DFT results

With LAK ΔSCF on r2SCAN geometries, we obtain for a Ga atom (with a share of the trapped electrons; neighbours O at 1.87, 1.91 and 1.94 Å; nearest metal Zn at 2.46 Å; 1.51 Å from the defect) at an O vacancy with one H 2.1 Å away (charge -1; as H on metal; the missing O was bonded to 1 Ga and 3 Zn; the metals nearest to the vacant site are Ga at 1.5 Å, Zn at 1.7 Å, Zn at 1.8 Å, Zn at 2.0 Å and Zn at 3.3 Å) in In-Ga-Zn oxide (amorphous, 1:1:2 metal atomic ratio) (remark: not checked against measurements; a learned potential made the glass; it may ionize in a larger cell; metals trap two of the electrons, and in HSE06 such forms are almost never as stable as charge +1; without the cell's charged background, about 0.2 eV higher per unit of positive charge) a Ga 2p chemical shift in binding energy, referenced to the average of all Ga sites in the defect-free film of -0.66 eV.
Calculations on the aqueous cleavage of the Si-O bond of Si-OH at a corner of the cage Si4O6, whose other corners bear H (a cluster model of SiO2) by HF2⁻ (3 additional explicit water molecules, 1 M etchant, associative mechanism) with ωB97M-V/C-PCM//B3LYP-D4 (remark: this method missed its lab check; the change with temperature is unreliable) yield a log10 k (Eyring, per bond, k in s⁻¹, 80 °C, 1 M etchant) of 5.7.
With RPBE//r2SCAN+rVV10, we obtain for the reaction O-Pd(acac)* + HCOOH → O-Pd(O2CH)* + Hacac (co-reactant's ligand exchange; following O-H* + Pd(acac)2 → O-Pd(acac)* + Hacac; the grafted Pd is bonded to one O and one OH of the surface) on α-cristobalite SiO2(101) slab with 4.9 single Si–OH groups per square nanometer of surface (slab area 1.63 nm² per cell) (remark: not checked against measurements) a reactant adsorption energy (negative if bound) of -0.23 eV, an E(separated products) − E(separated reactants) at the best site found of 0.58 eV and a ΔE (separated reactants → adsorbed products, before desorption) of 1.02 eV.
Calculations on Ga migration by the interstitial mechanism in TiSi in Pnma (axes b < c < a) with PBEsol on r2SCAN geometries (remark: not checked against measurements) yield an activation energy for migration in the [010] direction of 2.00 eV, a 3D migration barrier of 2.15 eV, a transition-state solution energy of Ga, highest saddle, vs. elemental bulk Ga of 5.99 eV, a ΔE (true interstitial − most stable form, on a host atom's site) of 0.20 eV and an Em for the direct interstitial mechanism, solute never residing on a host site of 1.81 eV.
Calculations on substitutional W on the Al site (W_Al) in AlN (charge state +2, 1 unpaired electron, free-carrier scattering neglected, defect concentration 1×10²⁰ cm⁻³, directionally averaged) with HSE06 (partly with r2SCAN force constants) + T-matrix and Boltzmann transport (remark: the same calculation in r2SCAN missed its lab check on dopants that give free carriers; the defect's scattering is probably a little low; leaves out scattering by the defect's spin or reorientation; from a small supercell, whose images affect the defect strongly; the force constants are rough) yield a thermal conductivity (lattice part, 200 K) of 110 W/m·K, a thermal conductivity (lattice part, 400 K) of 77.6 W/m·K and a thermal conductivity (lattice part, 600 K) of 60.1 W/m·K.
With PBEsol on r2SCAN geometries, we obtain for Os diffusion via vacancies in Al3Sc in Pm-3m (on the Al sublattice, in a pair with one Al vacancy) (remark: not checked against measurements; activation energies built on it missed their lab check) a 3D migration barrier of 2.33 eV and a maximum saddle-point energy of the dopant-moving jumps, with the lowest dopant–vacancy pair as zero of 2.33 eV.
With r2SCAN on r2SCAN+rVV10 geometries, we obtain for a free-standing (111) slab of monoclinic (P21/c) HfO2 with 6 cation layers (Hf-site Gd doping at mid-thickness, 2 Gd and 1 vacant O site per 49 Å² of film, uncapped) (remark: not checked against measurements) an E_sol vs. Gd2O3 (bixbyite, consumed) and HfO2 (monoclinic, released) of 0.741 eV per Gd and a doping-induced change in vacuum-level offset (absolute value) of 0.24 eV.
Calculations on the CH3C(O)2CHC(O)O* + O* → CH3C(O)2CC(O)O* + OH* step on the (100) surface of Rh with harmonic transition-state theory on optB88-vdW//rev-vdW-DF2 (remark: the same calculation in rev-vdW-DF2 missed its lab check on barriers) yield a log10 of the forward reaction rate per site in s⁻¹ at unit coverages and 200 °C of -4.2, a log10 of the forward reaction rate per site in s⁻¹ at unit coverages and 300 °C of -1.2, a log10 of the forward reaction rate per site in s⁻¹ at unit coverages and 400 °C of 0.9 and a log10 of the reverse rate constant in s⁻¹ at 300 °C, per site at unit coverages of -0.4.